Simulation summary

| Compound | Symmetry | System | Theory | Result |
|---|---|---|---|---|
| tetragonal CuZnAl4 | I422 | (100) surface, 12.4 Å thick | PBEsol | N(E) within ~0.2 eV of EF 0.403 states/eV per atom |
| rutile-type RuO2 | - | (001) surface, 7.7 Å thick | r2SCAN | N(E) within ~0.2 eV of EF 0.465 states/eV per atom |
| cubic CaCl2 | Fm-3m | (111) surface, 15.3 Å thick | r2SCAN | ionization potential 7.7 eV |
| Ru2GeSi | P21 | (100) surface, 9.5 Å film | r2SCAN | work function 4.6 eV |
| W2Se3S | - | point defect As_S in a sheet, As doping level: 25% | HSEsol | calculated largest eigenvalue gap in the neighborhood of the Fermi level 1.538 eV; calculated occupied-unoccupied gap 0.512 eV; largest on-site spin moment 0.155 Bohr magnetons |
| orthorhombic GeS | Pnma | sheet, 2 ML | r2SCAN | CBM effective mass 1.26 m0 |
| WMoTe4 | - | sheet | PBEsol | electron affinity (EA) 3.7 eV |
| trigonal GeSi5 | P3m1 | point defect Ge_i (q = 0), 36-site supercell | r2SCAN | calculated occupied-unoccupied gap 0.124 eV |
| hcp Sc | - | - | r2SCAN | N(E) within ~0.2 eV of EF 1.900 states/eV per atom |
| PdPt2Co3O6 | C2/m | (010) surface, 12.7 Å film | LDA | work function 4.8 eV |
| rhombohedral Ge2S3Se | R-3m | - | r2SCAN | G_VRH 34.60 GPa; Hill-averaged Young's modulus 86.36 GPa; second-order elastic constant C11 107.2 GPa; second-order elastic constant C12 33.43 GPa; second-order elastic constant C13 26.33 GPa; second-order elastic constant C33 128.0 GPa |
| Ga3As2Sb | Imm2 | - | PET-MAD-S 1.6 (machine-learned potential) | atomic volume 25 Å3/atom |